C2Ga2Mo3Ti (space group P3m1, No. 156), W_{Mo} defect (site 2 of 3), 1 in 12 by MACE-MPA-0 (machine-learned potential) -> energy of substitution 0.34 eV
AlGa7Se5Te3 (space group P3m1, No. 156), Br_{Se} defect (site 2 of 5), 1 in 15 by HSE06+D3(BJ) -> maximum atom-resolved spin moment 0.043 Bohr magnetons
MgPb3S3Se (space group R3m), neutral Mg-on-Pb antisite (site 1 of 3), 32-atom cell, from the pure elements by r²SCAN -> ΔEf -1.50 eV
Heusler Co2GaNb by r²SCAN -> lattice constant a 5.924 Å; vs lab value: a = 5.954 Å (Cu2MnAl type)
V2Mo13 (space group P-1), (010) surface, 12.7 Å film by GGA-PBEsol -> surface energy γ 3.36 J m⁻²
Bi4TeSeS (space group P21/m) by GFN1-xTB (tight binding) (remark: doubtful: it relaxed to a cell whose proportions differ from the given one's by over 8%) -> volume 27.7 Å³ per atom
Br5InK4 (space group I4/m, No. 87) by PET-OMAD-S (machine-learned potential) -> heat of formation -1.61 eV atom⁻¹
BiGaSe3 (010) surface (space group P21/m, No. 11), 11.7 Å film by r²SCAN -> surface energy γ 0.23 J m⁻²
Ga3NPSb (11-20) surface (space group P3m1, No. 156), 3.7 Å film by PET-MAD-S 1.6 (machine-learned potential) -> surface energy γ 0.17 J m⁻²
Cu17In2 (space group R-3m, No. 166) by HSE -> density of states N(E) averaged over approximately EF ± 0.4 eV 0.257 states/eV per atom
YLuSi2 (space group Pm) by HSE -> bulk modulus B0 97 GPa
LiNaTe2Zn (11-20) surface (space group P3m1, No. 156), 8.8 Å film by r²SCAN -> ionization potential 5.20 eV
ScNb2B6 (space group P-31m) by r2SCAN+SOC -> density of states N(E) averaged over approximately EF ± 0.4 eV 0.218 states/eV per atom
3R-silver indium oxide, Se_{Ag} defect, 1 in 16 by r²SCAN -> total spin magnetic moment of the cell 1 Bohr magnetons, maximum atom-resolved spin moment 0.256 Bohr magnetons
Ag2InO4Sc (11-20) surface (space group P-3m1, No. 164), 8.1 Å film by DFT-LDA -> ionization potential 5.20 eV
MgYAl4, (100) film, about 9 Å thick ({11-20} on the underlying hexagonal axes), with Cd for the outermost Mg by HSEsol -> computed Eg 0.00 eV
AuPd6Pt (space group P4/mmm, No. 123), Cu_{Pt} defect, 1 in 4 by MACE-MPA-0 (machine-learned potential) -> energy of substitution -0.17 eV
ordered ZnS0.5Se0.5 (space group Pmm2, No. 25), neutral Zn_{S} defect (site 1 of 3), 24-atom cell, from the pure elements by r²SCAN -> ΔEf 5.14 eV
AgGaSr2 (space group Amm2, No. 38), Ba_{Sr} defect (next to 4 Ag and 3 Ga), 1 in 12 by r2SCAN+D4 -> energy of substitution 0.11 eV
BiCdGaTe (space group Cm, No. 8) by DFT-LDA -> density of states N(E) averaged over approximately EF ± 0.4 eV 0.058 states/eV per atom
Mn6Co5Ni (space group Immm), neutral Mn vacancy (next to 7 Co and 1 Ni), 24-atom cell, from the pure elements by r²SCAN -> ΔEf 3.21 eV
CaPt5Y4, film, in (101) orientation,, about 10 Å thick ({510} on the underlying cubic axes), with Ni for the outermost Pt by BLYP -> work function φ 2.64 eV
Sr3BiO6 (space group R-3), Sn substituting for Bi, 1 in 4 by HSE -> density of states N(E) averaged over approximately EF ± 0.4 eV 0.861 states/eV per atom
Ga2MgZr (space group P4/mmm, No. 123), Si_{Ga} defect, 1 in 16 by GGA-PBEsol -> energy of substitution 0.31 eV
In9Mg2Sr3 (space group C2/m, No. 12), neutral V_{Mg} defect, 28-atom cell by r²SCAN -> density of states N(E) averaged over approximately EF ± 0.4 eV 0.356 states/eV per atom
C3FLa2NaO9 (space group P-6m2, No. 187), Ge_{C} defect (site 1 of 2), 1 in 9 by HSE -> lattice constant a 5.184 Å, cell length c 8.657 Å, ⟨dNN⟩ (dopant site, 3-fold coordination) 1.676 Å, relative change in mean atomic volume 3.109 %
AlMg2Zn2, film, in (100) orientation,, about 13 Å thick (on the ordered crystal's own axes), with Pb for the outermost Mg by GGA-PBEsol (remark: doubtful) -> density of states N(E) averaged over approximately EF ± 0.2 eV 0.408 states/eV per atom
monoclinic tantalum ditelluride (space group C2/m, No. 12) by rVV10 -> density of states N(E) averaged over approximately EF ± 0.4 eV 0.419 states/eV per atom
Ta2NbCN2 (space group P3m1), (11-20) surface, 8.9 Å film by r²SCAN -> surface energy γ 3.04 J m⁻²
MnAgIn2S4 (space group I-42m) by HSE -> maximum atom-resolved spin moment 4.318 Bohr magnetons
MoO5Zr (space group C2/c, No. 15), H_{O} defect (site 2 of 3), 1 in 20 by DD-r2SCANH -> computed gap between the highest occupied and lowest unoccupied levels 3.262 eV, total spin magnetic moment of the cell 1 Bohr magnetons
InGa3P3As (space group Amm2), Sn substituting for Ga (next to 1 As and 3 P), 1 in 12 by GGA-PBEsol (remark: doubtful) -> energy of substitution 1.41 eV